PBEsol+DMFT run on (110)-oriented CoFeSb₂Ti₂ surface in I-42d, 4.1 Å film finished: largest lasting moment of a d shell in the paramagnet = 0.750 μB, largest instantaneous moment of a d shell = 1.791 μB, mass enhancement of the quasiparticles = 1.882
PBEsol+DMFT run on AgO₃Ru in Pmmm, neutral O-site vacancy (V_O) (4-fold site), 30-atom cell finished: largest lasting moment of a d shell in the paramagnet = 0.312 μB, largest instantaneous moment of a d shell = 1.621 μB
PBEsol+DMFT run on (010)-oriented CoCu₃ surface in C2/m, 3.7 Å film finished: largest lasting moment of a d shell in the paramagnet = 1.707 μB, largest instantaneous moment of a d shell = 1.872 μB, mass enhancement of the quasiparticles = 7.931
PBEsol+DMFT run on CoSc₅Zn₄ in P4/mmm, Al substitutional on Zn (Al_Zn) (8-fold site), 1 in 16 finished: largest lasting moment of a d shell in the paramagnet = 0.390 μB, largest instantaneous moment of a d shell = 1.501 μB
PBEsol+DMFT run on MgVRuCo in F-43m, neutral Co vacancy, 32-atom cell finished: largest lasting moment of a d shell in the paramagnet = 0.196 μB, largest instantaneous moment of a d shell = 1.892 μB
PBEsol+DMFT run on NbMoO4 in I-4m2 finished: largest lasting moment of a d shell in the paramagnet = 0.249 μB, largest instantaneous moment of a d shell = 1.675 μB
PBEsol+DMFT run on (110)-oriented C₅Ti₆ surface in C2/m, 4.4 Å film finished: largest lasting moment of a d shell in the paramagnet = 0.149 μB, largest instantaneous moment of a d shell = 1.563 μB, mass enhancement of the quasiparticles = 1.136
PBEsol+DMFT run on As₄V in C2/c finished: largest lasting moment of a d shell in the paramagnet = 0.883 μB, largest instantaneous moment of a d shell = 2.101 μB, mass enhancement of the quasiparticles = 1.927